BaCuTe2O7 [Ama2], (010) surface, ending in Ba over 2 O, from the bulk band edges by HSE06 -> ionization energy 5.67 eV